Computed values

formula	space group	system	theory	remark	result
SnNi4Dy	P6/mmm, #191	-	PBE	-	volume per atom 15.4 Å³ per atom
Bi6TeSe5	P3m1, #156	-1% (0001) biaxial strain	GFN1-xTB (tight binding)	-	volume per atom 27.2 Å³ per atom
ordered Cd0.5Zn0.5As2	F222, #22	-	r²SCAN	-	elastic-constant Debye temperature TD 252.3 K
ordered HgS0.5Se0.5	P3m1, #156	-	PBEsol	without LO-TO splitting	highest optical phonon frequency at Γ 243 cm^-1
W2GeSi3	Amm2	-	PBE	-	calculated band gap 0.00 eV
VTi2ZrSi4	Pmmm, #47	-	PET-OMat-S (machine-learned potential)	-	compression modulus 129 GPa
WTiSi4	F222, #22	-	r²SCAN	-	DOS(EF) 0.270 states/eV per atom
Cd3BeS2Se2	P3m1, #156	+0.5% (11-20) biaxial strain	PBEsol	-	volume per atom 23.7 Å³ per atom